Calculated properties

Formula; Symmetry; Method; Magnetic moment [μB/atom]
Pb2SbCl; P-6m2; r2SCAN+rVV10; 0.0
α-Na2S2; P-62m; r2SCAN meta-GGA; 0.0
YZn6Ga2; P4/mmm; r2SCAN+rVV10; 0.0
CsBi2CuS4; Cmc2_1; r2SCAN+rVV10; 0.0
Ac2Th2O6Te; Cmcm; r2SCAN meta-GGA; 0.0
SrHg2F4; R-3m; r2SCAN meta-GGA; 0.0
CaRh6Si4; P-6m2; r2SCAN meta-GGA; 0.0
CsInO2; I-42d; r2SCAN meta-GGA; 0.0
zabuyelite (Li2CO3); C2/c; r2SCAN meta-GGA; 0.0
KAlSi; P63/mmc; r2SCAN+rVV10; 0.0
Zn3AsBr3; Pm; r2SCAN+rVV10; 0.0
Ge3Br2Cl4; P-1; r2SCAN+rVV10; 0.0
cubic perovskite potassium magnesium chloride; -; HSE06 hybrid DFT; 0.0
In2Ge3Se2Cl2; P-3m1; r2SCAN+rVV10; 0.0
Rb2BiCl3F2; P2_1/m; r2SCAN+rVV10; 0.0
Cs2BeTiO4; Imm2; r2SCAN meta-GGA; 0.0